monoclinic ZrO2 in P21/c, C on O's site next to Mg on Zr's site, charge -2, on the O site with 3 Zr at 2.05 to 2.16 Å, atom: O with 2 Zr at 2.01 to 2.14 Å and 1 Mg at 2.06 Å, 2.1 Å from the defect | PBEsol ΔSCF on r2SCAN geometries (remark: such values missed their lab check) | core-level O 1s binding-energy shift (relative to the same site in the perfect crystal) -0.73 eV | core-level O 1s binding-energy shift (relative to the mean over O's sites in the perfect crystal) -0.96 eV